First-principles data

Within r2SCAN on HSE06 geometries, a complex of a phosphorus-for-carbon substitution and a titanium-for-silicon substitution (P$_\text{C}$–Ti$_\text{Si}$) in 4H-silicon carbide (4H polytype, charge 0, spin 1/2, on the quasi-cubic site of C and the quasi-cubic site of Si, about Cs symmetry, nucleus: P with 3 Si at 2.15 to 2.16 Å and 1 Ti at 2.36 Å, part of the defect, 2.36 Å from the atom with the most spin) (remark: not fully relaxed) is found to have an integrated spin magnetization in the atom's Voronoi volume of 0.026 electrons. A complex of a niobium-for-hafnium substitution and a vacant oxygen site (Nb$_\text{Hf}$–Va$_\text{O}$) in baddeleyite-type hafnium oxide (charge +2, spin 1/2, on the O site with 3 Hf at a mean 2.08 Å, about C1 symmetry, nucleus: Nb with 6 O at 1.92 to 2.24 Å, part of the defect and with the most spin) was studied in DD-PBE0 on HSE06 geometries, where its integrated spin magnetization in the atom's Voronoi volume equals 0.543 electrons.